With DFT (PBEsol), we obtain for ZnSiAs2 in R3m, #160 (-1% biaxial strain in the (11-20) plane) (remark: without LO-TO splitting) a highest zone-center phonon frequency of 430 cm⁻¹. Calculations on In2Al2As3Sb in R3m, #160 with DFT (PBEsol) (remark: without LO-TO splitting) yield a highest zone-center phonon frequency of 349 cm⁻¹. With PET-OMat-S (machine-learned potential), we obtain for SrSnSSe in Pmm2, #25 (remark: without LO-TO splitting) a highest zone-center phonon frequency of 191 cm⁻¹. Calculations on Sc3GaAlN5 in I4mm, #107 with r2SCAN meta-GGA (remark: without LO-TO splitting) yield a highest zone-center phonon frequency of 784 cm⁻¹. Calculations on Hf2TiAl in P4/mmm, #123 with rev-vdW-DF2 (remark: without LO-TO splitting) yield a highest zone-center phonon frequency of 283 cm⁻¹. Calculations on Ta4Mo in I4/m, #87 with EAM (force field) (remark: without LO-TO splitting) yield a highest zone-center phonon frequency of 187 cm⁻¹. Calculations on CaB2SiS6 in P1, #1 with r2SCAN meta-GGA (remark: without LO-TO splitting) yield a highest zone-center phonon frequency of 717 cm⁻¹. With r2SCAN meta-GGA, we obtain for Nb5Hf in C2/m, #12 (-1.5% uniaxial strain along [100], other dimensions held) (remark: without LO-TO splitting) a highest zone-center phonon frequency of 200 cm⁻¹. With r2SCAN meta-GGA, we obtain for Hg6S2Se3Te in P3m1 (remark: without LO-TO splitting) a highest zone-center phonon frequency of 257 cm⁻¹. Calculations on Ba2SrCu3O6 in C2/m, #12 (+2.4% biaxial strain in the (100) plane) with DFT (PBEsol) (remark: without LO-TO splitting) yield a highest zone-center phonon frequency of 415 cm⁻¹. Calculations on ZrSn3S7Se in P3m1, #156 with rVV10 (remark: without LO-TO splitting) yield a highest zone-center phonon frequency of 328 cm⁻¹. Calculations on AgBiOTe in P4/nmm (+2.25% shear strain between [001] and [110]) with DFT (PBEsol) (remark: doubtful: the differences between the cells may be largely numerical noise or rounding; without LO-TO splitting) yield a highest zone-center phonon frequency of 363 cm⁻¹.